Calculations on oxygen vacancy in 3:2:1 amorphous In-Ga-Zn oxide (In:Ga:Zn cation ratio) (174-atom cell, configuration 7) with r2SCAN + transition-state theory (remark: a learned potential made the glass; not checked against measurements) yield an effective activation energy of defect diffusion, charge state +2, 100 to 400 °C of 1.04 eV and a log10 of the pre-exponential factor of the diffusion coefficient in cm²/s, q = +2, from 100 to 400 °C of -1.8.
Calculations on CH₃-covered Al/Rh-terminated RhAl(110) (slab area 1.01 × 10⁻¹⁴ cm² per cell) with rev-vdW-DF2 (remark: not checked against measurements; a forced packing, past saturation) yield an average adsorption energy per adsorbate at a coverage of 11.9 nm⁻² (negative if bound) of -1.29 eV.
With B2GP-PLYP-D3(BJ)//ωB97X-D3(BJ), we obtain for the appearance of F⁺ from gaseous SiFBr₂I under electron impact (co-products: SiBr₂I + 2 e⁻) (remark: not checked against measurements) a thermodynamic threshold (T = 0 K) of 23.59 eV.
With PBEsol, we obtain for Zr5Sb3P in P63/mcm (r2SCAN structure) a ⟨vF⟩ of 3.26 ×10⁵ m/s.
Calculations on one nitrogen atom captured by a single vacancy in Al in Fm3̄m (N coordinated by 4 Al, vacancy formation energy included, N from NH₃ releasing H₂) with r²SCAN (remark: not checked against measurements; a site further from the vacancy may bind it more) yield a heat of solution without zero-point correction of 0.95 eV and a dissolution energy including zero-point vibrational energy of 0.54 eV.
Calculations on tetragonal (P42/nmc) ZrO2 with Ba on 3.12% of the cation sites and compensating vacancies on 1.56% of the O sites (clamped to the polar phase's (111) plane at -2% biaxial strain, in its own lowest orientation, one quasi-random Zr31BaO63 cell) with r2SCAN+rVV10 (remark: the tetragonal cell is distorted, and is tetragonal only on average) yield a CN_eff(Ba) of 7.5, a mean bond length of barium atoms of 2.588 Å, a CN_eff(Zr) of 6.5, a mean bond length of zirconium atoms of 2.142 Å, a CN_eff(O) of 3.3 and a mean bond length of oxygen atoms of 2.146 Å.
With HSE06 ΔSCF on r2SCAN+rVV10 geometries, we obtain for an O atom (bonded to C and Hf, and to Al of the surface; O-C 1.42 Å, O-Hf 2.23 Å, O-surface Al 1.78 Å) of intact adsorbed Hf(OMe)4 on amorphous Al2O3 with 7.2 OH per nm² (coverage 0.90 per nm²) (remark: not checked against measurements; one small patch, and a learned potential made the glass; the surface is metastable, as it has a lower form; partly dissociated, with a bond stretched by over 18%; a bond of the surface opens) an EB(O 1s) − EB(O 1s of O bonded to C and Hf in Hf(OMe)4 gas) of 0.23 eV.
With transition-state theory on optB88-vdW//r2SCAN+rVV10, we obtain for RuO4 adsorbed on a full inhibitor layer of pivalic acid (bound by tBuCOOH + OH* → C5H9O2* + H2O; 2.8 per nm²) on amorphous SiO₂ with 4.1 OH/nm² (at a gas pressure of 10 Pa, in a 1.45 nm² simulation cell) (remark: not checked against measurements; one patch of a glass that a learned potential made; the slab has a lower form; with estimated vibrations) a common logarithm of the fraction of sites occupied by the intact molecule at equilibrium at 250 °C, disregarding reactions of -5.7.
With LAK on r2SCAN geometries, we obtain for an O atom (bonded to 1 In, 1 Ga and 1 Zn; 3.39 Å from the defect) at an O vacancy (charge 0; the missing O was bonded to 2 In and 2 Zn; nearest metals In at 1.7 Å, Zn at 1.9 Å, In at 2.1 Å, Zn at 2.1 Å and Ga at 3.4 Å) in amorphous InGaZnO₄ with a low mass density of 5.24 g cm⁻³ (remark: such values missed their lab check; a learned potential made the glass; the sign means little, as η is near 1) a ¹⁷O C_Q of -3.05 MHz.
With RPBE ΔSCF on r2SCAN+rVV10 geometries, we obtain for a Si atom (bonded to 2 H and 2 I, and to O of the surface) of intact adsorbed SiH2I2 on O(2×2)/Ru(0001) surface with hcp-site O at 1/4 ML coverage (surface concentration Γ = 0.99 nm⁻²) (remark: its lab check passed, but had no case like this; at best metastable, as a reacted form is lower) a binding energy of the Si 2p3/2 photoemission line (zero at the Fermi level, calibrated using one measured line) of 100.54 eV.
Calculations on the reaction N-H* + RuCp2 → N-Ru(C5H5)* + CpH (RuCp2 = bis(cyclopentadienyl)ruthenium) on amorphous Si₃N₄ film surface with NH₂ and NH site densities of 4.3 and 4.3 nm⁻², respectively (1.16 nm² of surface per supercell) with HSE06-D3(BJ)//r2SCAN+rVV10 (remark: r2SCAN+rVV10 missed its lab check on barriers; its edge-sharing tetrahedra may be unusually reactive; one patch of a glass that a learned potential made; the slab has a lower form) yield an activation energy from the adsorbed state of 2.75 eV and a TS energy relative to separated reactants of 1.86 eV.
Calculations on InH₂ → InH + H (gas phase) with CCSD(T)//ωB97X-D3(BJ) (remark: not checked against measurements) yield a bond dissociation energy D_0 of 1.36 eV.
Calculations on substitutional B on the Ge site adjacent to a H interstitial (B_{Ge}–Hᵢ) in zinc-blende Si₀.₅Ge₀.₅ in F4̄3m (an ordered alloy, charge -1, spin 1/2, about C3v symmetry, nucleus: Si with 1 H at 1.75 Å and 3 Ge at 2.37 Å, with the most spin) with PBEsol on HSE06 geometries (remark: this charge is never the stable one; probably depends on the cell's size; the isotropic part lacks core polarization) yield an isotropic ²⁹Si hyperfine parameter A_iso of -99.2 MHz and a silicon-29 dipolar hyperfine coupling constant (A∥ − A_iso)/2 of -21.2 MHz.
Calculations on diamond-structure Ge (Fd-3m) in which Bi replaces 0.781% of the atoms (N_Bi = 3.4×10²⁰ cm⁻³) (non-SOC calculation, ordered array of neutral impurities, host at its undoped r2SCAN lattice constants, conduction band edge defined at L) with HSE06 on r2SCAN geometries (remark: this method missed its lab check; the sampled k-points may miss some valleys) yield an EF − E_VBM of 0.984 eV, a blue shift of the absorption edge of 0.314 eV, an optical m* for n-type carriers of 0.149 m_0 and a Drude plasma frequency of 1.78 eV.
Calculations on one Bi interstitial in organosilicate glass (SiCOH) with one CH3 per Si (EF = (E_VBM + E_CBM)/2) with r2SCAN+rVV10 on r2SCAN geometries (remark: not checked against measurements; the glass is a bond-switching model) yield an equilibrium charge state of 0.00 e.
Calculations on an O vacancy in amorphous In-Ga oxide (In:Ga = 2:1) (180-atom sample no. 5) with HSE06 (remark: a learned potential made the glass; not checked against measurements; corrected for the glass's own relaxation) yield a long-range migration barrier from the lowest-energy site, charge state +2 of 1.04 eV.